Compound	Space group	Functional	Result
perovskite RbPdF<sub>3</sub>	-	r2SCAN	root-mean-square displacement of Rb along one axis at 0 K 0.052 Å; root-mean-square displacement of Pd along one axis at 0 K 0.034 Å; root-mean-square displacement of F along one axis at 0 K 0.072 Å
FeGa2Se4	P-42m	r2SCAN	root-mean-square displacement of Fe along one axis at 0 K 0.048 Å; root-mean-square displacement of Ga along one axis at 0 K 0.044 Å; root-mean-square displacement of Se along one axis at 0 K 0.044 Å
Ca-Cu-In compound CaCuIn<sub>2</sub>	Cmcm	r2SCAN	root-mean-square displacement of Ca along one axis at 0 K 0.055 Å; root-mean-square displacement of Cu along one axis at 0 K 0.048 Å; root-mean-square displacement of In along one axis at 0 K 0.041 Å
Ruddlesden-Popper Sr<sub>3</sub>Mn<sub>2</sub>O<sub>7</sub>	-	r2SCAN+U	root-mean-square displacement of Sr along one axis at 0 K 0.037 Å; root-mean-square displacement of Mn along one axis at 0 K 0.034 Å; root-mean-square displacement of O along one axis at 0 K 0.057 Å
Al<sub>5</sub>O<sub>3</sub>N<sub>3</sub>	Pmm2	r2SCAN	root-mean-square displacement of Al along one axis at 0 K 0.043 Å; root-mean-square displacement of O along one axis at 0 K 0.053 Å; root-mean-square displacement of N along one axis at 0 K 0.048 Å
In<sub>2</sub>CrF<sub>5</sub> (indium chromium fluoride)	P-1	r2SCAN+U+rVV10	root-mean-square displacement of In along one axis at 0 K 0.051 Å; root-mean-square displacement of Cr along one axis at 0 K 0.042 Å; root-mean-square displacement of F along one axis at 0 K 0.069 Å
Ni<sub>4</sub>Ta<sub>2</sub>O<sub>9</sub> (nickel tantalum oxide)	P-3c1	r2SCAN+U	root-mean-square displacement of Ni along one axis at 0 K 0.039 Å; root-mean-square displacement of Ta along one axis at 0 K 0.028 Å; root-mean-square displacement of O along one axis at 0 K 0.053 Å
HfS<sub>2</sub> (hafnium sulfide)	Fd-3m	r2SCAN	root-mean-square displacement of Hf along one axis at 0 K 0.035 Å; root-mean-square displacement of S along one axis at 0 K 0.049 Å